Computed values

[the study of a defect (r2SCAN, against HSE06's band edges)] Cu₂GeO₃ (space group Cc), Ga-for-Ge substitution (Ga(Ge)): ΔH_f of the defect at E_F = E_VBM + E_g/2 in its most favorable growth limit = -0.02 eV
[the study of a defect (r2SCAN+rVV10, against HSE06's band edges)] Sn₃WO₆ (space group C2/c), P at an interstitial site (Pᵢ): ΔH_f of the defect at E_F = E_VBM + E_g/2 in its most favorable growth limit = 2.45 eV, interstitial E_f at E_F = E_g/2 (elemental chemical potential) = 0.95 eV
[the study of a defect (r2SCAN+rVV10, against HSE06's band edges)] MgSnAsP (space group I2₁2₁2₁), Cr-for-Sn substitution (Cr(Sn)): ΔH_f of the defect at E_F = E_VBM + E_g/2 in its most favorable growth limit = 1.98 eV
[the study of a defect (r2SCAN, against HSE06's band edges)] Ga₃SiCN₃ (space group Pm), vanadium-for-Ga substitution: ΔH_f of the defect at E_F = E_VBM + E_g/2 in its most favorable growth limit = 1.41 eV
[the study of a defect (r2SCAN, against HSE06's band edges)] TbCuW₂O₈ (space group P1̄), P at an interstitial site (Pᵢ): ΔH_f of the defect at E_F = E_VBM + E_g/2 in its most favorable growth limit = 7.05 eV, interstitial E_f at E_F = E_g/2 (elemental chemical potential) = 1.59 eV
[the study of a defect (r2SCAN, against HSE06's band edges)] α-quartz SiO2 (space group P3221), N on O's site: ΔH_f of the defect at E_F = E_VBM + E_g/2 in its most favorable growth limit = 2.42 eV
[the study of a defect (r2SCAN, against HSE06's band edges, with one trapped carrier's self-interaction removed)] MgZnSeS (space group P3m1), As-for-Se substitution (As(Se)): ΔH_f of the defect at E_F = E_VBM + E_g/2 in its most favorable growth limit = 0.77 eV
[the study of a defect (r2SCAN, against HSE06's band edges)] MoN2 (space group P-6m2), Br on N's site: ΔH_f of the defect at E_F = E_VBM + E_g/2 in its most favorable growth limit = 9.36 eV
[the study of a defect (r2SCAN, against HSE06's band edges)] In₃GaO₆ (space group R3̄), Sn-for-In substitution (Sn(In)): ΔH_f of the defect at E_F = E_VBM + E_g/2 in its most favorable growth limit = -1.45 eV
[the study of a defect (r2SCAN, against HSE06's band edges, with one trapped carrier's self-interaction removed)] ZnAl₂GeN₄ (space group I4̄2m), Al self-interstitial (Alᵢ): ΔH_f of the defect at E_F = E_VBM + E_g/2 in its most favorable growth limit = 5.96 eV, interstitial E_f at E_F = E_g/2 (elemental chemical potential) = 3.37 eV
[the study of a defect (r2SCAN, against HSE06's band edges)] Zn2GaPN4 (space group I-4), C on N's site: ΔH_f of the defect at E_F = E_VBM + E_g/2 in its most favorable growth limit = 2.06 eV, formation energy of the defect on its preferred site (Fermi level at midgap, most favourable chemical potentials) = 2.06 eV
[the study of a defect (r2SCAN, against HSE06's band edges)] monoclinic gallium sesquioxide, Co at an interstitial site (Coᵢ): ΔH_f of the defect at E_F = E_VBM + E_g/2 in its most favorable growth limit = 1.85 eV, interstitial E_f at E_F = E_g/2 (elemental chemical potential) = 1.85 eV